formula	symmetry	theory	result
YCuTe2	P3m1	r2SCAN+rVV10	in-plane (ab) electron effective mass 0.44 m_0; electron m* (∥ c) 1.1 m_0
C21H13NOS2	P-1, #2	r2SCAN+rVV10	conduction-band effective mass 16° off the bc-plane normal 2.6 m_0; electron effective mass me* at 16° from c 4.0 m_0
Rb4OI2	I4/mmm, #139	r2SCAN+rVV10	in-plane (ab) electron effective mass 0.35 m_0; electron m* (∥ c) 0.40 m_0
Li2PuBr6	P-31m	r2SCAN+rVV10	in-plane (ab) electron effective mass 15 m_0